{"formula": "Na2CdF2Cl2", "sg": "P4/mmm", "xc": "r²SCAN+D3(BJ)", "volume per atom [A^3/atom]": 23}
{"formula": "La2Ag2V3O10", "sg": "I4/mmm", "xc": "PBE+U", "volume per atom [A^3/atom]": 13}
{"formula": "GaAlBN3", "sg": "Cm", "case": "at 16 GPa", "xc": "DFT (LDA)", "volume per atom [A^3/atom]": 8}
{"formula": "PbSnHfNbO6", "sg": "F-43m", "xc": "SevenNet-0 (machine-learned potential)", "volume per atom [A^3/atom]": 14}
{"formula": "PbSi4C4Sn", "sg": "P3m1", "xc": "PET-MAD-S 1.6 (machine-learned potential)", "volume per atom [A^3/atom]": 15}
{"formula": "ZrWSn2Se4S4", "sg": "C2/m", "case": "+0.75% biaxial strain parallel to (100)", "xc": "DFT (LDA)", "volume per atom [A^3/atom]": 24}
{"formula": "Ga3Al3N5As", "sg": "Cm", "case": "-1% biaxial strain parallel to (010)", "xc": "DFT-PBE", "volume per atom [A^3/atom]": 13}
{"formula": "SnGe6Si", "sg": "P3m1", "xc": "DFT (LDA)", "volume per atom [A^3/atom]": 24}
{"formula": "WMo3S8", "sg": "P-6m2", "case": "uniaxially strained by +0.75% along [11-20]", "xc": "GFN1-xTB (tight binding)", "remark": "doubtful: it relaxed to a cell whose proportions differ from the given one's by over 8%", "volume per atom [A^3/atom]": 18}
{"formula": "AgCoAsCl", "sg": "R3m", "xc": "MACE-MPA-0 (machine-learned potential)", "volume per atom [A^3/atom]": 18}
{"formula": "Hg6ZnSeTe6", "sg": "R3m", "case": "uniaxially strained by +2% along [0001]", "xc": "PET-OMAD-S (machine-learned potential)", "volume per atom [A^3/atom]": 33}
{"formula": "InF", "sg": "Pm-3m", "xc": "DFT (r2SCAN)", "volume per atom [A^3/atom]": 18}